According to r²SCAN+rVV10 shifted to the HSE06 gap, C4H5N3S (P-1, No. 2) has a refractive index n (λ → ∞) of 1.80, an electronic part of the relative permittivity (ε_el) of 3.24, an optical constant n at 589 nm of 1.84, a double refraction at long wavelengths of 0.490, a birefringence value (Δn) at λ = 589 nm of 0.542 and a V-number of 27.
At the r²SCAN level, ScPd7Ga2 (I4/mmm) shows an enthalpy of formation of -0.68 eV/atom.